Calculated properties

| Crystal | Space group | Functional | Result |
|---|---|---|---|
| Hf2Si3 | Pmmn | r2SCAN+rVV10, from the Fermi surface | mean plasma energy ħω_p 3.96 eV |
| GaAl4 | R-3m | revTPSS | crystal density 3.61 g/cc; DOS at EF 0.39 per eV per atom |